PET-OMat-S (machine-learned potential) run on CuInSe2 (copper indium selenide) [R3m, rhombohedral], (11-20) slab, 8.2 Å thick layer finished: surface energy = 0.28 J/m2
PBE run on L21 InMnNi2, (110) slab, 8.6 Å thick layer finished: surface energy = 1.32 J/m2
MACE-MPA-0+D3(BJ) (machine-learned potential) run on K2ClBr [R-3m, rhombohedral], (11-20) slab, 9.0 Å thick layer finished: surface energy = 0.39 J/m2
PBEsol run on Na2CoGaO4 (sodium cobalt gallium oxide) [C2/m, monoclinic], (010) slab, 7.3 Å thick layer finished: surface energy = 1.57 J/m2
PET-OMat-S+D3(BJ) (machine-learned potential) run on AlTlPAs [P3m1, trigonal], (11-20) slab, 4.1 Å thick layer finished: surface energy = 0.55 J/m2
MACE-MPA-0+D3(BJ) (machine-learned potential) run on Al2InNP2 [P3m1, trigonal], (11-20) slab, 5.6 Å thick layer finished: surface energy = 0.73 J/m2
PBE run on ZrTi3N4 [R-3m], (11-20) surface, 7.7 Å film finished: surface energy = 2.55 J/m2
PBEsol run on YNbO4 [P2/c], (001) surface, 13.1 Å film finished: surface energy = 1.04 J/m2
PBEsol run on AgTlTe (silver thallium telluride) [Pnma, orthorhombic], (010) slab, 7.4 Å thick layer (remark: doubtful: it includes the strain energy of another functional's geometry) finished: surface energy = 0.28 J/m2
PBE run on CsCl-type RhMg [Pm-3m, cubic], (110) slab, 6.5 Å thick layer (remark: doubtful: it includes the strain energy of another functional's geometry) finished: surface energy = 1.55 J/m2
LDA run on hcp Cd, (10-11) slab, 11.9 Å thick layer (remark: doubtful: it includes the strain energy of another functional's geometry) finished: surface energy = 0.59 J/m2; vs experiment: Cd (phase not stated): mean surface energy 0.675 J/m² (563 to 573 K)
MACE-MPA-0 (machine-learned potential) run on SrCu2O3 (strontium copper oxide) [Pmmn, orthorhombic], (100) slab, 6.0 Å thick layer (remark: doubtful) finished: surface energy = 0.78 J/m2